HSE06 with spin-orbit coupling where it matters, at 300 K gives Mg2ZnBeTe4 (Pc) (carriers: holes) a valence-band DOS effective mass m_d* from HSE06 of 0.65 m_e.
HSE06 with spin-orbit coupling where it matters, at 300 K gives In₂AlP₃ (Cc) a valence-band DOS effective mass m_d* from HSE06 of 0.88 m_e.
HSE06 with spin-orbit coupling where it matters, at 300 K gives MgPH (Ama2) a valence-band DOS effective mass m_d* from HSE06 of 0.72 m_e.
HSE06 with spin-orbit coupling where it matters, at 300 K gives AgAl₅Te₈ (P-42m) a valence-band DOS effective mass m_d* from HSE06 of 2.23 m_e.
HSE06 with spin-orbit coupling where it matters, at 300 K gives CaMg2AsP (P3m1) a valence-band DOS effective mass m_d* from HSE06 of 0.59 m_e.
HSE06 with spin-orbit coupling where it matters, at 300 K predicts that MgBeTe₂ (Pna2₁) (carriers: holes) has a valence-band DOS effective mass m_d* from HSE06 of 0.59 m_e.
HSE06 with spin-orbit coupling where it matters, at 300 K predicts that Cu3Ga3Si5P8S4 (C2) has a valence-band DOS effective mass m_d* from HSE06 of 1.15 m_e.
HSE06 with spin-orbit coupling where it matters, at 300 K predicts that orthorhombic magnesium germanium nitride (carriers: holes) has a valence-band DOS effective mass m_d* from HSE06 of 1.52 m_e.
HSE06 with spin-orbit coupling where it matters, at 300 K predicts that Ag₂MgSn₂Cl₈ (Pnn2) (carriers: holes) has a valence-band DOS effective mass m_d* from HSE06 of 0.81 m_e.
HSE06 with spin-orbit coupling where it matters, at 300 K gives Zn₃BeSe₄ (P-4m2) a valence-band DOS effective mass m_d* from HSE06 of 0.50 m_e.
HSE06 with spin-orbit coupling where it matters, at 300 K predicts that Ca₂SbI (R-3m) has a valence-band DOS effective mass m_d* from HSE06 of 0.61 m_e.
HSE06 with spin-orbit coupling where it matters, at 300 K gives AgAlSiSe₄ (I-4) a valence-band DOS effective mass m_d* from HSE06 of 3.38 m_e.
HSE06 with spin-orbit coupling where it matters, at 300 K predicts that Tl₄ZrS₄ (P-42₁c) (carriers: holes) has a valence-band DOS effective mass m_d* from HSE06 of 2.69 m_e.
HSE06 with spin-orbit coupling where it matters, at 300 K gives Mg₂ZnTe₃ (Imm2) a valence-band DOS effective mass m_d* from HSE06 of 0.94 m_e.
HSE06 with spin-orbit coupling where it matters, at 300 K gives ordered In₀.₆Al₀.₄P (Imm2) a valence-band DOS effective mass m_d* from HSE06 of 0.75 m_e.
HSE06 with spin-orbit coupling where it matters, at 300 K predicts that ordered BeSiAs₁.₅P₀.₅ (C2) has a valence-band DOS effective mass m_d* from HSE06 of 0.54 m_e.